{"compound": "ordered Ge0.5Si0.5O2 (110) surface", "space_group": "C2221", "system": "thickness t = 5.0 Å", "method": "PBE", "ionisation energy [eV]": 8.63}
{"compound": "Co2 Mn1 Ti1 (110) surface", "space_group": "Fm-3m", "system": "thickness t = 6.0 Å", "method": "revPBE", "remark": "doubtful: it includes the strain energy of another functional's geometry", "specific surface energy [J m-2]": 2.27}
{"compound": "W2S3Se", "space_group": "P-3m1", "system": "neutral Se vacancy, 36-atom cell", "method": "PBE+D3(BJ)", "remark": "doubtful", "theoretical maximum bandgap in the neighbourhood of the Fermi energy [eV]": 0.304}
{"compound": "Pb1 Se2 Sn1 (100) surface", "space_group": "P4/nmm", "system": "thickness t = 4.3 Å", "method": "r2SCAN", "remark": "doubtful: it includes the strain energy of another functional's geometry", "specific surface energy [J m-2]": 0.19}